First-principles data

Compound; Space group; System; Functional; Result
Al5InP2As4; P3m1, #156; -; DFT-LDA; calculated lowest direct bandgap 1.179 eV
BiHgBaNa; F-43m, #216; +1.5% (111) biaxial strain; GW (G0W0 from r²SCAN); calculated lowest direct bandgap 1.190 eV
TaScS4; P2/m, #10; -; HSE06+D3(BJ); "calculated lowest direct bandgap 0.564 eV; Voigt–Reuss–Hill shear modulus 36.34 GPa; aggregate Young's modulus Y (VRH) 86.83 GPa; Poisson's ratio νH in the Hill approximation 0.195"
C2Cl3N; Cmc2_1, #36; pressure: 3 GPa; HISS; "calculated lowest direct bandgap 6.822 eV; hole effective mass (harmonic mean over directions) 1.726 m_e"
2H delafossite silver aluminum oxide; -; shear strain of +2.25% between the [0001] and [11-20] directions; GLLB-SC; calculated lowest direct bandgap 3.696 eV
Br; C2/m; -; HSE06+D3(BJ); calculated lowest direct bandgap 1.675 eV
CIAs; Pmmn; -; DD-r²SCANH; calculated lowest direct bandgap 4.814 eV
C16H4Cl4N4; P-1; +0.5% biaxial strain in the (001) plane; PBE0; calculated lowest direct bandgap 3.024 eV
C4Cl6; C2/m, #12; -; r2SCAN meta-GGA; calculated lowest direct bandgap 4.887 eV
SnCaAg2O4; P2/m, #10; -; HSE06 hybrid DFT; calculated lowest direct bandgap 1.560 eV
ordered In0.6Al0.4Sb0.4As0.6; Imm2, #44; +3% (010) biaxial strain; HSE06 hybrid DFT; calculated lowest direct bandgap 0.353 eV
IrTe6Br3; R-3c; on the lattice of IrTe6I3; DFT-LDA; calculated lowest direct bandgap 1.179 eV
TiSrP2O8; C2/c, #15; -; r2SCAN meta-GGA; calculated lowest direct bandgap 3.248 eV
Ta2AlYO8; I-4, #82; -; B3LYP; calculated lowest direct bandgap 5.315 eV
Cu4ZnCdGe2S2Se6; Cm; at 4.5 GPa; CAM-B3LYP; calculated lowest direct bandgap 3.917 eV
KSbSeTe; R3m; -; HSE06 hybrid DFT; calculated lowest direct bandgap 1.809 eV
ordered Ga0.625Al0.375Te0.125Se0.875; P3m1, #156; pressure: 1.5 GPa; HSE06+D3; "calculated lowest direct bandgap 1.473 eV; hole effective mass (harmonic mean over directions) 0.273 m_e"
RbKSrCr2O8; R3m; +3% biaxial strain in the (0001) plane; HSE06 hybrid DFT; "calculated lowest direct bandgap 4.599 eV; strain energy per atom 5.975 meV/atom; ⟨σ∥⟩ (tension positive) 1.938 GPa"
Na3Ba3Sb2Bi; P-62m; at 3 GPa; TPSSh; calculated lowest direct bandgap 1.162 eV
PbB2Se4; I422, #97; -; AM05; calculated lowest direct bandgap 1.884 eV
MgZn5Se2Te4; P3m1; +2.25% uniaxial strain along [1-100], other dimensions held; WC; calculated lowest direct bandgap 0.757 eV
CdN3; P2_1/c, #14; pressure: 4 GPa; r²SCAN+D3(BJ); calculated lowest direct bandgap 0.832 eV
Al5In2Sb6As; R3m, #160; -; PBEsol0; calculated lowest direct bandgap 1.285 eV
SbPbF7; P-1, #2; pressure: 4 GPa; LMBJ; calculated lowest direct bandgap 5.502 eV